Q: What does HSE06 on r2SCAN+rVV10 geometries give for F_O at the 180° (100) domain wall in tetragonal PbTiO3 (coherently strained on SrTiO3, defect in the +1 charge state at (0.5, 0, 0.5) of the non-polar reference cell, areal defect density on the wall 1/65 Å⁻², flat-wall migration) (remark: not checked against measurements; uncorrected for its images' field, which can attract the wall; may not be converged with the cell's length)?
A: The energy barrier for the domain wall to step through the defect in the easier direction is 0.558 eV, the E_a for the wall step through the defect, harder direction is 0.558 eV, the overall DW propagation barrier across the defect site (easier direction) is 0.558 eV and the overall energy barrier for the domain wall to pass the defect, harder direction is 0.558 eV.

Task: estimate the a collision-limit estimate on PBE0-D3(BJ) result for the gas-phase reaction Al(CH2tBu)Cl2 → AlCl2 + CH2tBu (remark: not checked against measurements).
Answer: maximum possible log10 k∞ at 200 °C, k∞ in s⁻¹ -15.7, maximum possible log10 k∞ at 300 °C, k∞ in s⁻¹ -9.5 and maximum possible log10 k∞ at 400 °C, k∞ in s⁻¹ -5.1

Q: What does LC-ωPBE-D3(BJ)/SMD//B3LYP-D4 with no outer waters and a literature proton hydration energy give for the aqueous equilibrium [MoOCl(OH)3(H2O)]⁻ + Cl⁻ + H⁺ ⇌ [MoOCl2(OH)2(H2O)]⁻ + H2O (remark: not checked against measurements, and ωB97M-V/SMD's mean absolute error on binding constants is 8.1 log units)?
A: The log K value for the reaction at 25 °C is 10.8.

Q: What does LAK on r2SCAN geometries give for a Ga atom (bonded to 4 O at 1.84 to 1.89 Å) (the higher in coupling of 2 such) in amorphous phase of In-Ga-Zn-O with 2:1:3 cation stoichiometry (melt-quench model no. 2, without defects) (remark: such values missed their lab check; a learned potential made the glass)?
A: The ⁷¹Ga quadrupole coupling constant (C_Q) is 15.7 MHz.

Task: estimate the HSE06//r2SCAN+rVV10 result for a rearranged form of bare monoclinic HfO2(001), after replacing 5.7 O per nm² by 2 F each (1.05 nm² cell).
Answer: vacuum level shift relative to the unmodified surface, referenced to the electrostatic potential deep in the slab 0.75 eV

Q: What does ωB97X-D3(BJ) give for gaseous TaHCl4⁻ (doublet, anion of: tetrachlorohydridotantalum)?
A: The energy of zero-point vibrations is 0.299 eV, the harmonic frequency of the softest vibrational mode is 59 cm-1 and the maximum harmonic vibrational wavenumber is 1902 cm-1.

Task: estimate the r2SCAN ΔSCF on r2SCAN+rVV10 geometries result for a surface Si atom (bonded to O and 3 N; 3.4 Å below the surface's top heavy atom; one of 3 alike) of amorphous Si2N2O with 1.7 NH2, 3.4 OH and 3.4 NH per nm² (remark: its lab check passed, but had no case like this; one small patch, and a learned potential made the glass; the surface is metastable, as it has a lower form).
Answer: silicon 2p3/2 ionisation energy referred to the vacuum level and calibrated against one measured line 106.54 eV, silicon 2p3/2 core-electron binding energy shift (ΔCEBE) from the same level in the substrate -0.12 eV, Si 2p3/2 BE shift from the substrate line (initial-state part only) -0.11 eV and Si 2p3/2 XPS shift due to final-state effects, measured from the substrate's own peak -0.01 eV

Task: estimate the harmonic transition-state theory on RPBE//rev-vdW-DF2 result for the reaction Al(iPr-amd)(C2H5)2* → Al(C2H5)2* + iPr-amd* on Al/Co-terminated CoAl(110) (iPr-amd: N,N'-diisopropylacetamidinate).
Answer: log10(k_rev/s⁻¹) at 300 °C, per site at unit coverages 9.6 and log10 of the fraction of gas-phase collisions with the surface that lead to reaction at 300 °C -20.2

Q: What does r2SCAN+rVV10//rev-vdW-DF2 give for CpH(ads) on Cu(111) (remark: the same calculation in rev-vdW-DF2 missed its lab check)?
A: The E_ads (negative if bound) is -0.98 eV and the E_f (vs. CH4(g), H2(g)) is 5.78 eV.

Task: estimate the HSE result for tetragonal Cs5Hg19 in I4/m, tetragonal (r2SCAN-optimized geometry).
Answer: average carrier speed at the Fermi level 4.95 ×10⁵ m/s

Task: estimate the GGA-PBEsol result for La3Ir2 in R-3 (r2SCAN structure) (remark: the structure isn't fully relaxed).
Answer: resistivity–mean free path product for transport along a, constant-λ approximation 28.6 ×10⁻¹⁶ Ω m², ρλ along the c axis at constant λ 31.6 ×10⁻¹⁶ Ω m² and ρλ product (constant mean free path, from the direction-averaged conductivity) 29.6 ×10⁻¹⁶ Ω m²

Task: estimate the ωB97M-V/C-PCM//B3LYP-D4 result for the aqueous reaction NH2OH + SiF(NH2)2(NHSiH3) → SiF(NH2)2(ONH2) + SiH3(NH2) (undissociated molecules at 1 mol/L in pure water, no explicit solvent) (remark: checked against only a few measurements).
Answer: Gibbs free energy of reaction at 25 °C -26.7 kJ mol⁻¹

Q: What does r2SCAN+rVV10 give for the band of the antisymmetric C-H stretch of CH3 bonded to Si (4 modes per cell) at the reacting site before the step O-H* + O-SiMe2(NMe2)* → (O)2SiMe2* + HNMe2 (earlier: SiMe2(NMe2)2 binds at O-H and loses NMe2 as HNMe2) on OH-terminated amorphous SiO2 (4.1 OH nm⁻²) (in-plane cell area of 1.5 nm²) (remark: one small patch, and a learned potential made the glass)?
A: The average length of the stretching bonds is 1.094 Å and the Cartesian IFC between the bonded atoms in the bond direction is 30.1 eV/Å².

Q: What does PBEsol ΔSCF on HSE06 geometries give for an O atom (bonded to 2 Si at 1.61 Å with an angle of 132°; 6.1 Å into the amorphous SiO2 from the interface) in a stack of amorphous SiO2 with an orthorhombic Hf0.5Zr0.5O2(100) overlayer (remark: atoms' shifts narrowly missed their lab check; one small model of the interface; the alloy is an ordered stand-in; includes this model's interface dipole)?
A: The ΔE_B(O 1s) relative to the average in the orthorhombic Hf0.5Zr0.5O2 interior is 1.73 eV, the initial-state part of the O 1s shift (relative to the mean line inside the orthorhombic Hf0.5Zr0.5O2) is 0.02 eV and the final-state (screening) part of the O 1s shift (relative to the mean line inside the orthorhombic Hf0.5Zr0.5O2) is 1.71 eV.

Q: What does r2SCAN + T-matrix and Boltzmann transport give for the Mo_Ga defect in gallium(III) phosphide (GaP) (q = -1, without phonon-carrier scattering) (remark: this method missed its lab check on dopants that give free carriers; the defect's scattering is probably a little low)?
A: The concentration of defects at which the phonon thermal conductivity at 300 K falls by 10% is 3.5e+19 cm^-3 and the concentration of defects at which the phonon thermal conductivity at 300 K falls by 50% is 5e+20 cm^-3.

Task: estimate the PBE0-D3(BJ)//ωB97X-D3(BJ) result for gaseous ReO(OH)⁻ (doublet, anion of: hydroxooxorhenium).
Answer: ΔE_el(doublet → quartet) 0.48 eV

Task: estimate the HSE result for orthorhombic BaPtCd2 in Cmcm, orthorhombic (relaxed using the r2SCAN functional, a the shortest axis and b the longest).
Answer: Sharvin conductance per unit area through the (111) plane 0.434 ×10¹⁵ S/m²

Q: What does binary-encounter-Bethe (BEB) theory on Hartree-Fock orbitals with an ωB97M-V threshold give for gaseous IrFCl3 (name: trichlorofluoroiridium) (remark: not checked against measurements; its ionization threshold is unsure; Hartree-Fock's electronic state may differ from DFT's)?
A: The electron-impact ionisation rate coefficient for Maxwellian electrons at kT = 2 eV is 1.3e-16 m³/s, the electron-impact ionisation rate coefficient for Maxwellian electrons at kT = 3 eV is 1.5e-15 m³/s, the electron-impact ionisation rate coefficient for Maxwellian electrons at kT = 5 eV is 1.3e-14 m³/s and the electron-impact ionisation rate coefficient for Maxwellian electrons at kT = 10 eV is 7.8e-14 m³/s.

Q: What does BEEF-vdW on rev-vdW-DF2 geometries give for an ordered monolayer of the carboxylic acid C7H5F9O2 (R-COOH → RCOO* + H*, R = 1H,1H,2H,2H-perfluorohexyl, H* on a surface anion) on clean Cu2O(111) surface (packing density 1.61 molecules/nm², 1 per supercell) (remark: not checked against measurements; a non-stoichiometric surface may be more stable; includes a rearrangement of the surface)?
A: The grafting energy per molecule from the vapour onto the ungrafted surface (favourable when negative) is -1.93 eV.

Task: estimate the optB88-vdW//rev-vdW-DF2 result for SiCl3CH3* → SiCl2CH3* + Cl* on Ru/Si-terminated RuSi(110) with the CsCl structure (remark: the same calculation in rev-vdW-DF2 missed its lab check; DFT didn't follow the whole path).
Answer: transition-state energy relative to the adsorbed reactant 0.71 eV and energy of the activated complex relative to the reactant in the gas phase 0.18 eV

Task: estimate the HSE06 on r2SCAN geometries result for bulk Ge (Fd-3m) containing P_Ge defects at a site fraction of 1.85% (8.1×10²⁰ cm⁻³) (neutral dopants arranged periodically, fixed undoped r2SCAN cell, without spin-orbit interaction, E_c evaluated at L) (remark: this method missed its lab check).
Answer: Moss–Burstein shift from rigid-band filling of the pure host to the same electron concentration 0.502 eV, optical mass m_opt of the unperturbed host bands filled to the same electron concentration 0.176 m_0 and ħω_p (unscreened, undoped host in the RBA, equal electron density) 2.52 eV

Q: What does r2SCAN+rVV10 give for NO bound to hydroxylated bixbyite-phase Y2O3(111), areal density of bridging OH 3.1/nm² (not dissociated, surface concentration 0.52E14 cm-2)?
A: The Q_Bader(adsorbate), net is -0.55 e, the vacuum energy level shift on adsorption is 0.34 eV and the adsorbate magnetic moment, Hirshfeld spin analysis, magnitude is 0.85 Bohr magnetons.

Q: What does HSE06-D3(BJ)//r2SCAN+rVV10 give for the etch step (*Si)GeH2F + H2O(g) → *SiH + GeH2F(OH)(g) (H2O breaking the last Ge-Si back bond) on Si(111), with one H on each top Si atom (1.15 nm² cell) (remark: not checked against measurements)?
A: The initial-state adsorption energy E_ad (negative for binding) is -0.27 eV, the net energy change from isolated reactants to isolated products is 0.32 eV, the reaction energy ΔE_r (free reactants to adsorbed products, desorption excluded) is 0.07 eV and the E_des of the gaseous product is 0.25 eV.

Task: estimate the r2SCAN+rVV10 result for the etch step *MoO2Cl + *Cl → MoO2Cl2(g) (the Mo is an adatom, and takes Cl from the terrace) on Mo(110) with a terrace Cl density of 0.9 per nm² (surface area of 1.12 nm² per cell) (remark: not checked against measurements; a higher saddle may lie on the way).
Answer: barrier height 0.69 eV, reverse activation energy from the adsorbed products 0.03 eV and largest cumulative energy rise from any state to a later one on the reaction and desorption pathway 6.08 eV

Q: What does PBEsol ΔSCF on r2SCAN+rVV10 geometries give for a C atom (bonded to 3 H and Al; one of 2 alike) of intact adsorbed AlMe3 on clean AlN(10-10) (adsorbate coverage of 1.08 per nm²) (remark: not checked against measurements; at best metastable, as a reacted form is lower)?
A: The ΔBE(C 1s) vs. C bonded to 3 H and Al in AlMe3(g) is -1.54 eV.

Q: What does r²SCAN give for the Pd_Ni defect in β-nickel monoaluminide (remark: not checked against measurements)?
A: The triply degenerate eigenvalue of the elastic dipole tensor (> 0 for dilatation of the crystal) is 5.9 eV.

Task: estimate the LDA result for a parallel BN bilayer along the Ab Bc → Ab Ca sliding path (+2% in-plane biaxial strain, sites labeled bottom to top, uppercase for anions and lowercase for cations) (remark: not checked against measurements).
Answer: shear domain wall energy (Frenkel-Kontorova model) 0.763 eV/nm, tensile domain wall energy (Frenkel-Kontorova model) 1.192 eV/nm and Frenkel–Kontorova width of a tensile-type domain wall 9.79 nm

Q: What does BEEF-vdW on rescaled rev-vdW-DF2 geometries give for the (112) slab of tetragonal WSi2 with one Ta atom substituted at the W site 3.1 Å below its Si-terminated surface (remark: the same calculation in rev-vdW-DF2 missed its lab check on pure metals)?
A: The E_sub (Ta replacing W, solid Ta and W as references) is -0.08 eV and the energy change on moving the impurity to this site from an equivalent site 5.1 Å below the surface is -0.02 eV.

Q: What does LAK ΔSCF on r2SCAN geometries give for a Hf atom (bonded to 6 O at 2.05 to 2.20 Å and 1 Mo at 3.52 Å; 2.7 Å into the monoclinic HfO2(010) from the electrode's outer plane) in a stack of Mo(110)/m-HfO2(010)/Mo(110) stack with 5.6 extra O atoms per nm² (remark: atoms' shifts narrowly missed their lab check; one small model of the interface; a final state screened by an electron from the metal, up to 1 eV under the poorly screened one; the shift's zero is unsure by a few tenths of an eV; the frozen core made Hf's shifts 21% too large in test molecules)?
A: The Hf 4f binding energy shift relative to the average in monoclinic HfO2(010) at 3 to 5.5 Å from the metal is -0.53 eV.

Q: What does PBE0-D3(BJ)/SMD//B3LYP-D4 give for the aqueous cleavage of the Sb-O bond of Sb(OH)2-OSb(OH)2 (a cluster model of the native oxide of a III-V compound of Sb) by acid hydrolysis with H3O⁺ (3 added explicit waters, c(etchant) = 1 mol/L, associative path instead of the lowest path located) (remark: this method missed its lab check; rough, as a constrained structure stands in for a saddle; probably too high, as the hydronium must stay beside the bond)?
A: The Gibbs energy of activation at 25 °C taken as the largest increase from the reactants or any preceding minimum is 20.7 kJ mol⁻¹.

Q: What does scalar-relativistic r2SCAN give for an isolated system of one neutral neon atom and one neutral sodium atom (lowest state found, E_int/V_nn, with V_nn the nuclear repulsion energy) (remark: not checked against measurements)?
A: The screening function φ(0.35 Å) is 0.174, the screening function φ(0.4 Å) is 0.140, the screening function φ(0.45 Å) is 0.114, the screening function φ(0.5 Å) is 0.0934, the screening function φ(0.6 Å) is 0.0664 and the screening function φ(0.7 Å) is 0.0514.

Task: estimate the PBEsol ΔSCF on r2SCAN geometries result for the Sb_Hf defect in monoclinic HZO (HfZrO4) in Pc, monoclinic (polar orthorhombic phase, Hf and Zr in alternate (001) planes, charge +1, atom: O with 1 Sb at 1.96 Å, 1 Hf at 2.22 Å and 1 Zr at 2.27 Å, 2.0 Å from the defect) (remark: such values missed their lab check).
Answer: O 1s core-level shift relative to the same site in the perfect crystal 0.67 eV and O 1s BE shift referenced to the mean over O sites in the pristine host 0.44 eV